{"formula": "stannite-type Cu₂ZnSiTe₄", "case": "+1.5% axial strain along [110] at fixed cross-section", "xc": "r²SCAN", "lowest Γ-point phonon frequency excluding acoustic modes (imaginary reported as negative) [cm^-1]": 57.73}